Computed values

We ran r2SCAN+rVV10 on the (100) surface of SrAl4 [I4/mmm] and found that its surface energy σ is 0.97 J/m2.

We ran r2SCAN+rVV10 on a (010)-oriented surface of K3Bi2I6Br3 [P21/c, monoclinic] and found that its surface energy σ is 0.21 J/m2.

We ran r²SCAN on the (01-12) surface of ZnMnO3 [R3c] (remark: may be polar) and found that its surface energy σ is 1.45 J/m2.

When a (111)-oriented surface of LaAgSb2 [P4/nmm, tetragonal] is calculated with r2SCAN+rVV10, the surface energy σ is 0.98 J/m2.

We ran r2SCAN+rVV10 on the (104) surface of Cs3(SeH)Se [P21/c] and found that its surface energy σ is 0.26 J/m2.

When the (01-18) surface of Sr2N [R-3m] is calculated with r2SCAN+rVV10, the surface energy σ is 0.69 J/m2.

We ran r2SCAN+rVV10 on the (10-14) surface of alpha-NaFeO2-type SrHfN2 [R-3m] and found that its surface energy σ is 1.03 J/m2.

We ran r2SCAN+rVV10 on a (331)-oriented surface of Heusler MgPd2Sb (remark: perhaps lowered by a distortion) and found that its surface energy σ is 1.11 J/m2.

We ran r2SCAN+rVV10 on a (11-20)-oriented surface of Sc2RuZn3 [R-3m, rhombohedral] and found that its surface energy σ is 1.85 J/m2.

We ran r²SCAN on a (012)-oriented surface of CaNi2O3(O2) [Pmmn, orthorhombic] (remark: may be polar) and found that its surface energy σ is 0.84 J/m2.

We ran r2SCAN+rVV10 on the (331) surface of Sc2IrAg [Fm-3m] and found that its surface energy σ is 1.67 J/m2.

We ran r2SCAN+rVV10 on a (116)-oriented surface of MgCdGe2P4 [I-4, tetragonal] and found that its surface energy σ is 0.97 J/m2.

We ran r²SCAN on a (100)-oriented surface of HfW2O8 [P2/c, monoclinic] and found that its surface energy σ is 0.39 J/m2.

We ran r2SCAN+rVV10 on the (11-1) surface of Ag2HgSiTe3Se [Cm] and found that its surface energy σ is 0.38 J/m2.

We ran r²SCAN on a (110)-oriented surface of VOs [Pm-3m, cubic] and found that its surface energy σ is 2.88 J/m2.

We ran r²SCAN on a (103)-oriented surface of Fe4CoSiB2 [I4/mcm, tetragonal] and found that its surface energy σ is 2.35 J/m2.

We ran r²SCAN on a (100)-oriented surface of Ag8CoSn3Te4S8 [Fmm2, orthorhombic] and found that its surface energy σ is 0.35 J/m2.

We ran r²SCAN on a (110)-oriented surface of Sr2La8SnSi5O26 [P1, triclinic] and found that its surface energy σ is 1.12 J/m2.

We ran r²SCAN on a (010)-oriented surface of Ag2MgGeO4 [Pc, monoclinic] and found that its surface energy σ is 0.78 J/m2.

We ran r2SCAN+rVV10 on a (110)-oriented surface of BaSrGdBiO6 [P21, monoclinic] and found that its surface energy σ is 1.20 J/m2.

We ran r²SCAN on the (010) surface of HfTi3O8 [P-1] and found that its surface energy σ is 0.95 J/m2.

When a (310)-oriented surface of A15 Nb3Al [Pm-3n, cubic] is calculated with r2SCAN+rVV10, the surface energy σ is 2.50 J/m2.

We ran r²SCAN on a (111)-oriented surface of NiZnSn [F-43m, cubic] (spin-restricted) and found that its surface energy σ is 1.07 J/m2.

When a (110)-oriented surface of BaSnP [P4/nmm, tetragonal] is calculated with r²SCAN, the surface energy σ is 0.31 J/m2.

We ran r2SCAN+rVV10 on a (010)-oriented surface of K2Pb2Te3 [C2/c, monoclinic] and found that its surface energy σ is 0.28 J/m2.

When a (112)-oriented surface of Cu7HgIn8Te16 [I-4, tetragonal] is calculated with r²SCAN, the surface energy σ is 0.31 J/m2.

We ran r²SCAN on a (10-11)-oriented surface of Ag3AuS2 [R-3m, rhombohedral] (remark: may be polar) and found that its surface energy σ is 0.83 J/m2.

When a (0001)-oriented surface of InTa7O19 [P-6c2, hexagonal] is calculated with r²SCAN, the surface energy σ is 1.55 J/m2.

When the (110) surface of RuSi2 [Cmce] is calculated with r²SCAN, the surface energy σ is 1.60 J/m2.

When the (100) surface of Na2PdBr6 [P21/c] is calculated with r2SCAN+rVV10, the surface energy σ is 0.22 J/m2.

We ran r2SCAN+rVV10 on a (001)-oriented surface of Cu3NbTe2Se2 [Cmm2, orthorhombic] and found that its surface energy σ is 0.59 J/m2.

When the (001) surface of Ca2PO3N [Pnma] is calculated with r2SCAN+rVV10, the surface energy σ is 1.22 J/m2.